DFT results

According to DD-r2SCANH, hexagonal ScAl3C3 (space group P6_3/mmc, hexagonal) has a calculated band gap of 0.79 eV. According to DFT-r2SCAN, cubic PtCdIn (space group F-43m, cubic) has a magnetic moment of 0.00 μB per atom. According to DFT-r2SCAN, VMnFeNi (space group F-43m) has a formation energy of -0.05 eV per atom. At the r2SCAN+rVV10 level, Cs2MnSnCl6 (space group P4/mmm) shows an electron effective mass of 0.63 electron masses. According to DFT-HSE06, cubic BaSrCaSeO6 (space group F-43m, cubic) has a calculated least direct gap of 4.48 eV. At the DFT-HSE06 level, cubic K4SrU3O12 (space group Im-3m, cubic) shows a calculated band gap of 4.01 eV. According to rev-vdW-DF2, rhombohedral ThCl2 (thorium(II) chloride) (space group R-3m, rhombohedral) has a formation energy of -1.97 eV per atom. According to r2SCAN, from the optical spectrum, Ca2Zn6Ge3 (space group P-62m) has a plasma energy of the free electrons of 3.09 eV. At the r2SCAN, of the electrons alone, at long wavelengths level, rhombohedral BAsO3 (space group R3c, rhombohedral) shows a refractive index of 1.729 and a birefringence of 0.220. At the r2SCAN+rVV10 level, tetragonal CsRe2P2 (space group I4/mmm, tetragonal) shows a density of 8.50 g/cm³, an energy above competing phases of 104 meV/atom, a cohesive energy of 5.10 eV/atom and a states at Fermi level of 0.51 per eV per atom. At the r2SCAN+D4 level, paraelectric antimony sulphoiodide (space group Pnma, orthorhombic) shows a formation energy of -0.37 eV per atom. Measurements on SbSI (phase not stated) find a formation enthalpy of -25.4 kcal/mol (vapour pressure measurement). According to DFT-r2SCAN, BiFeS (space group P21/c) (no spin) has a formation energy of -0.09 eV per atom.